crystal & symmetry & system & theory & remark & only stable charge [e] \\
\hline
ordered AlSb$_{0.5}$As$_{0.5}$ & P$\bar{4}$m2, tetragonal & point defect Ga$_{Al}$, an ordered alloy & HSE06 hybrid DFT & - & 0.00 \\
luzonite Ga$_{0.75}$Al$_{0.25}$As & P$\bar{4}$3m, cubic & point defect N$_{As}$, an ordered alloy & r2SCAN with HSE06 band edges & - & 0.00 \\
ordered Mg$_{0.25}$Zn$_{0.75}$Se & P$\bar{4}$3m, cubic & point defect Be$_{Zn}$, an ordered alloy & HSE06 hybrid DFT & - & 0.00 \\
BiSbTe$_3$ & P2/m, monoclinic & point defect As$_{Bi}$, an ordered alloy & r2SCAN+rVV10 with HSE06 band edges & this method missed its lab check & 0.00 \\
greenockite (CdS) & - & point defect Mn$_{Cd}$ & DD-RSH-CAM & this method missed its lab check & 0.00 \\
Bi$_3$SbTe$_6$ & R$\bar{3}$m, rhombohedral & point defect O$_{Te}$, an ordered alloy, on the 6c site with 3 Bi neighbours at a mean 3.07 Å & DD-RSH-CAM & a lower state may be missing; this method missed its lab check & 0.00 \\
Ge4SeS3 & P-1 & Sn on Ge's site, an ordered alloy, on the 2i site with 3 S neighbours at a mean 2.44 Å & r2SCAN+rVV10 with HSE06 band edges & - & 0.00 \\
zinc-blende ZnS & F-43m & Be on Zn's site & DD-RSH-CAM & - & 0.00 \\
ordered Mg$_{0.125}$Zn$_{0.875}$Se & F$\bar{4}$3m, cubic & point defect Ca$_{Mg}$, an ordered alloy & HSE06 hybrid DFT & - & 0.00 \\
α-Bi$_2$Se$_3$ & - & point defect S$_{Se}$, on the 3a site with 6 Bi neighbours at a mean 3.07 Å & r2SCAN+rVV10 with HSE06 band edges & this method missed its lab check & 0.00 \\
rock-salt PbSe & Fm-3m & Sn on Pb's site & HSE06 hybrid DFT & this method missed its lab check & 0.00 \\
zinc-blende CdTe & F-43m & Mg on Cd's site & r2SCAN+rVV10 with HSE06 band edges & - & 0.00 \\
B3 AlSb & - & point defect Sc$_{Al}$ & DD-RSH-CAM & - & 0.00 \\
rhombohedral Bi$_2$Te$_3$ & R$\bar{3}$m, rhombohedral & point defect Y$_{Bi}$ & HSE06 hybrid DFT & this method missed its lab check & 0.00 \\